DFT results

formula & symmetry & method & result \\
\hline
Cu2FeGeS4 & I-42m & r²SCAN & shortest Ge–S distance 2.26 Å; shortest Cu–S distance 2.28 Å; shortest Fe–S distance 2.32 Å \\
FeSbAs & P21/c & r²SCAN & shortest Fe–As distance 2.39 Å; shortest Fe–Sb distance 2.58 Å \\